Simulation summary

Crystal & Space group & System & Functional & Remark & Core-level C 1s binding-energy shift (relative to interstitial C at charge +4) [eV] \\
\hline
monoclinic hafnia & P2$_1$/c, monoclinic & substitutional carbon on the oxygen site complexed with substitutional tantalum on the hafnium site, charge +3, on the O site with 3 Hf at 2.04 to 2.14 Å, atom: C with 2 O at 1.52 Å, 1 Ta at 2.03 Å and 2 Hf at 2.37 to 2.80 Å, part of the defect & PBEsol ΔSCF on r²SCAN geometries & such values missed their lab check & -5.38 \\